Simulation summary

ordered BaSe0.25Te0.75 (space group Pmmm) (under an applied pressure of 3 GPa) was studied in r2SCAN, where its static k value equals 11.1.
RuIr3 intermetallic (space group Fmmm) was studied in HISS, where its mean density of states in a window of roughly ±0.4 eV centred on EF equals 0.631 states/eV per atom.